Calculated properties

Calculations on Sc substituting for Hf in CsRbAg2HfSe4 (space group P2) (1 in 4) with PBEsol yield a substitution energy of 0.5 eV.
With vdW-DF-C09, we obtain for the N_{O} defect (next to 2 Ca and 4 Sr) in Ca1 O2 Sr1 (space group P4/mmm, tetragonal) (sublattice concentration 1/16) a calculated widest gap near the Fermi level of 2.294 eV and a calculated gap between filled and empty levels of 0.000 eV.
Calculations on the Hf_{Ti} defect in Ta4 Ti1 (space group R3̄m, rhombohedral) (sublattice concentration 1/7) with rev-vdW-DF2 yield a density of states within about 0.4 eV of the Fermi level of 1.498 states/eV per atom.
Calculations on the Si_{Al} defect (site 2 of 2) in Al4 Ba1 O7 (space group C2/c, monoclinic) (sublattice concentration 1/8) with HSE06 (remark: doubtful: it includes the strain energy of another functional's geometry) yield a substitution energy of 3.4 eV.